Simulation summary

When monoclinic CaPbHfZrO6 [Cm] is calculated with MS-B86bl, the directional harmonic mean hole mass ⟨1/mh*⟩⁻¹ is 1.820 m_e. We ran mBJ on rhombohedral CdZn3O4 [R-3m] (remark: doubtful) and found that its directional harmonic mean hole mass ⟨1/mh*⟩⁻¹ is 1.022 m_e. When rhombohedral CdSiF6 [R-3] is calculated with r2SCAN+D3(BJ)-ATM (remark: doubtful), the directional harmonic mean hole mass ⟨1/mh*⟩⁻¹ is 2.583 m_e. When rhombohedral CdAl4Sb4Te [R3m] is calculated with r2SCAN, the directional harmonic mean hole mass ⟨1/mh*⟩⁻¹ is 0.221 m_e. When tetragonal K2CaCdSb2 [P-4m2] is calculated with SCAN+rVV10 (remark: doubtful), the directional harmonic mean hole mass ⟨1/mh*⟩⁻¹ is 0.321 m_e. We ran PBEsol on CdHe2SnF6 [Fm-3m] (remark: doubtful) and found that its directional harmonic mean hole mass ⟨1/mh*⟩⁻¹ is 1.008 m_e. When monoclinic LiNb3O8 [C2/c] is calculated with PBEsol, the directional harmonic mean hole mass ⟨1/mh*⟩⁻¹ is 1.919 m_e, the G_VRH is 56.27 GPa, the Hill-averaged Young's modulus is 142.8 GPa, the largest normal-mode wavenumber at the simulation cell's Brillouin-zone center is 876.7 cm⁻¹, the Voigt-Reuss-Hill Poisson ratio ν_VRH is 0.269 and the longitudinal sound speed in the polycrystalline material is 5.958 km/s. We ran PBEsol on monoclinic CaCdBi2S4Br2 [C2/m] and found that its directional harmonic mean hole mass ⟨1/mh*⟩⁻¹ is 0.723 m_e, its G_VRH is 18.33 GPa, its Hill-averaged Young's modulus is 47.61 GPa, its largest normal-mode wavenumber at the simulation cell's Brillouin-zone center is 298.3 cm⁻¹, its mixing energy relative to CaBiS2Br and CdBiS2Br in the C2/m structure is -13.47 meV atom⁻¹ and its Voigt-Reuss-Hill Poisson ratio ν_VRH is 0.299. When monoclinic AlGaSb2O8 [P2] is calculated with PBEsol (remark: doubtful), the directional harmonic mean hole mass ⟨1/mh*⟩⁻¹ is 4.012 m_e. We ran r2SCAN on hexagonal Y3CuPbS7 [P63] and found that its directional harmonic mean hole mass ⟨1/mh*⟩⁻¹ is 0.933 m_e. We ran SCAN on cubic LiGaC [F-43m] and found that its directional harmonic mean hole mass ⟨1/mh*⟩⁻¹ is 0.260 m_e. We ran PBEsol on Na2In2SeTe3 [C2] and found that its directional harmonic mean hole mass ⟨1/mh*⟩⁻¹ is 0.401 m_e, its G_VRH is 5.39 GPa, its Hill-averaged Young's modulus is 14.85 GPa, its Voigt-Reuss-Hill Poisson ratio ν_VRH is 0.379 and its longitudinal sound speed in the polycrystalline material is 2.524 km/s. We ran HSEsol+SOC on monoclinic InGa2BAs3P [Cm] and found that its directional harmonic mean hole mass ⟨1/mh*⟩⁻¹ is 0.158 m_e and its mixing energy relative to InGa2BAs4 and InGa2BP4 in the Cm structure is 9.741 meV atom⁻¹. We ran PBEsol on monoclinic Sr2TaNbF14 [Pm] and found that its directional harmonic mean hole mass ⟨1/mh*⟩⁻¹ is 3.948 m_e, its G_VRH is 27.26 GPa, its Hill-averaged Young's modulus is 70.05 GPa, its largest normal-mode wavenumber at the simulation cell's Brillouin-zone center is 646.9 cm⁻¹, its mixing energy relative to SrTaF7 and SrNbF7 in the P21/m structure is 0.002 meV atom⁻¹ and its Voigt-Reuss-Hill Poisson ratio ν_VRH is 0.285. We ran mBJ on monoclinic Al2B2PAs3 [Cm] and found that its directional harmonic mean hole mass ⟨1/mh*⟩⁻¹ is 0.337 m_e. We ran LDA on monoclinic Sc2InYN4 [P2/m] and found that its directional harmonic mean hole mass ⟨1/mh*⟩⁻¹ is 0.393 m_e. We ran vdW-DF3-opt2 on KCuC2 [P4/mmm] and found that its directional harmonic mean hole mass ⟨1/mh*⟩⁻¹ is 1.008 m_e. When monoclinic InAl2P2Sb [Cm] is calculated with r2SCAN (remark: doubtful), the directional harmonic mean hole mass ⟨1/mh*⟩⁻¹ is 0.247 m_e. We ran MS0 on triclinic Cd2SiGePSbAs2 [P1] and found that its directional harmonic mean hole mass ⟨1/mh*⟩⁻¹ is 0.121 m_e and its mixing energy relative to Cd2Si2PSbAs2 and Cd2Ge2PSbAs2 in the C2 structure is 0.157 meV atom⁻¹. When tetragonal Al5P4Sb [I-4] is calculated with HISS, the directional harmonic mean hole mass ⟨1/mh*⟩⁻¹ is 0.382 m_e, the G_VRH is 50.26 GPa, the Hill-averaged Young's modulus is 126.5 GPa, the elastic constant C11 is 144.0 GPa, the elastic constant C12 is 53.25 GPa and the elastic constant C13 is 63.86 GPa. We ran mBEEF on cubic LiYRhSb [F-43m] and found that its directional harmonic mean hole mass ⟨1/mh*⟩⁻¹ is 0.274 m_e. We ran r2SCAN on monoclinic Mg3Zn3S2Se4 [Cm] (remark: doubtful) and found that its directional harmonic mean hole mass ⟨1/mh*⟩⁻¹ is 0.490 m_e. When monoclinic MnC2N2SeS [Cm] is calculated with r2SCAN+rVV10 (remark: not the ground state; doubtful), the directional harmonic mean hole mass ⟨1/mh*⟩⁻¹ is 3.373 m_e. When ScAlN2 [R3m] (on the lattice of GaAlN2) is calculated with LDA (remark: doubtful), the directional harmonic mean hole mass ⟨1/mh*⟩⁻¹ is 3.001 m_e.